DFT results

WC gives Na$_{2}$ZnSnCl$_{6}$ (R3) a reciprocal of the direction-averaged inverse hole effective mass of 1.354 m_e.